First-principles data

At the r²SCAN level, Al4SiC2 (P63/mmc) shows a density of 3.04 g/cm³, an energy above competing phases of 158 meV/atom, a cohesive energy of 4.90 eV/atom and a states at Fermi level of 0.09 per eV per atom.